- PrPt5 (P6/mmm): r2SCAN volumetric mass density 16.68 g/cc, energy above the convex hull of competing phases -70 meV/atom, DOS(E_F) 0.66 per eV per atom
- Mn7F16 (R-3): r²SCAN+U bulk modulus K 70 GPa
- TaGa2 (Cmmm), (311) surface: r2SCAN surface energy 1.05 J/m^2
- Sr2TaO3N (Immm): r²SCAN+rVV10 formation energy from the elements -2.81 eV per atom
- In2Te (P-3m1): r²SCAN+rVV10 formation energy from the elements -0.21 eV per atom; vs experiment: In2Te (phase not stated): formation enthalpy -19 kcal/mol (298 K)
- Cu2MgGeSe4 (I-4): HSE06 computed direct gap E_g^dir 1.26 eV, computed fundamental gap including spin–orbit effects 1.19 eV
- MgMnN2 (R-3m), neutral N vacancy: r²SCAN+rVV10 ΔM_tot per vacancy 1 Bohr magnetons
- Sc2Nb3Si3(101) surface (Amm2): r²SCAN+rVV10 surface energy 2.24 J/m^2
- Sc4IrPt2 (R-3m): r2SCAN total magnetic moment per atom 0.00 μ_B/atom
- Y4Pt2GeAs (Pm), interstitial H: r2SCAN binding energy of an extra hydrogen atom to the host lattice 0.44 eV, relaxation volume of one H interstitial -0.1 Å³, change in total magnetic moment of the cell on adding one H atom 0.00 Bohr magnetons
- BiRhTe (P2_13), H_i: the study of a defect (r²SCAN+rVV10, against HSE06's band edges) ΔH_f of the defect at E_F = E_VBM + E_g/2 in its most favorable growth limit 0.97 eV
- CaAu5 (F-43m): r2SCAN total magnetic moment per atom 0.00 μ_B/atom